Computed values

At the LDA level, InBr3 (R-3) shows a calculated E_g of 2.26 eV.